Calculated properties

rev-vdW-DF2 run on bilayer of GaSe-type GaInTe2 (Te-Ga-In-Te from the bottom) sliding from AbbA BaaB to AbbA CbbC stacking, stacking order: bottom → top, anions: uppercase (remark: not checked against measurements) finished: lattice parameter fixed to that of the isolated monolayer = 4.205 Å, electrostatic potential step change (top − bottom, in vacuum) = -21.7 mV, switchable 2D polarisation (half the magnitude of the change in vertical dipole per unit area) = 0.096 pC/m
optB86b-vdW run on bilayer of WSiGeN4 (N-Ge-N-W-N-Si-N from the bottom) on WSi2N4 sliding from AbBcBbA BaAcAaB to AbBcBbA CbBaBbC stacking, stacking notation starts at the bottom, capitals mark anions, common in-plane lattice imposed on the layers (remark: not checked against measurements) finished: lattice constant a = 2.932 Å, electrostatic potential step change (top − bottom, in vacuum) = -88.5 mV, switchable 2D polarisation (half the magnitude of the change in vertical dipole per unit area) = 0.392 pC/m, peak interlayer shear stress (out of AbBcBbA BaAcAaB stacking) = 1045 MPa
DFT (PBEsol) run on α-In2Se3-type AlGaSSe2 monolayer, atomic planes Se/Al/S/Ga/Se from bottom to top, polar start, lower cation fourfold and upper cation sixfold coordinated, relaxed (remark: not checked against measurements; another form is lower than the polar one) finished: lattice constant a = 3.720 Å, thickness from atomic positions (z_max − z_min) = 6.08 Å, central-anion displacement above the metal mid-height = 0.336 Å, 2D polarization P_z (+z upward, normal to the layers) = -11.89 pC/m, change in electrostatic potential from the vacuum below to the vacuum above = -1.343 V
optB86b-vdW run on antiparallel bilayer of GaSe-type AlSe on ZrS2 sliding from AbC AccA to AbC BaaB stacking, stacking notation starts at the bottom, capitals mark anions, common in-plane lattice imposed on the layers (remark: not checked against measurements) finished: lattice constant a = 3.702 Å, electrostatic potential step change (top − bottom, in vacuum) = -63.5 mV, switchable 2D polarisation (half the magnitude of the change in vertical dipole per unit area) = 0.281 pC/m
r²SCAN+rVV10 run on a bilayer of ZrSSe (Se-Zr-S from the bottom) on PtSe2 sliding from AbC AcB to AbC BaC stacking, sites lettered from the bottom, anions in capitals, strained to a common lattice (remark: not checked against measurements) finished: lattice constant a = 3.709 Å, in-plane strain ε_xx = ε_yy of the PtSe2 layer = 0.59 %, biaxial strain in the ZrSSe layer (Se-Zr-S from the bottom) = -0.65 %, absolute value of the vacuum potential step across an isolated ZrSSe layer held at this lattice = 0.059 V, electrostatic potential step change (top − bottom, in vacuum) = -138.6 mV, switchable 2D polarisation (half the magnitude of the change in vertical dipole per unit area) = 0.613 pC/m
DFT (LDA) run on bilayer of ZrSSe (S-Zr-Se from the bottom) sliding from AbC AcB to AbC BaC stacking, stacking order: bottom → top, anions: uppercase (remark: not checked against measurements) finished: lattice parameter fixed to that of the isolated monolayer = 3.657 Å, electrostatic potential step change (top − bottom, in vacuum) = -160.2 mV, switchable 2D polarisation (half the magnitude of the change in vertical dipole per unit area) = 0.709 pC/m, E_b for sliding out of AbC BaC stacking = 13.97 meV per unit cell, sliding barrier per unit area out of AbC BaC stacking = 1.206 meV/Å^2, E_b for sliding out of AbC AcB stacking = 8.73 meV per unit cell
optB86b-vdW run on parallel bilayer GaS sliding from the AbbA BccB to the AbbA CaaC configuration, 4 GPa out-of-plane compression, bottom-to-top site notation, anions capitalized (remark: not checked against measurements) finished: lattice parameter fixed to that of the isolated monolayer = 3.592 Å, electrostatic potential step change (top − bottom, in vacuum) = 73.3 mV, switchable 2D polarisation (half the magnitude of the change in vertical dipole per unit area) = 0.325 pC/m, peak shear stress between the layers = 934 MPa, C11 component of the monolayer's 2D stiffness tensor = 86.4 N/m, C12 component of the monolayer's 2D stiffness tensor = 20.1 N/m
r²SCAN+rVV10 run on a bilayer of PtSSe (Se-Pt-S from the bottom) on H-MoTe2 sliding from AbA BcA to AbA CaB stacking, sites lettered from the bottom, anions in capitals, strained to a common lattice (remark: not checked against measurements) finished: lattice constant a = 3.571 Å, biaxial strain of the H-MoTe2 layer = 0.99 %, biaxial strain in the PtSSe layer (Se-Pt-S from the bottom) = -0.98 %, absolute value of the vacuum potential step across an isolated PtSSe layer held at this lattice = 0.736 V, electrostatic potential step change (top − bottom, in vacuum) = 134.8 mV, switchable 2D polarisation (half the magnitude of the change in vertical dipole per unit area) = 0.597 pC/m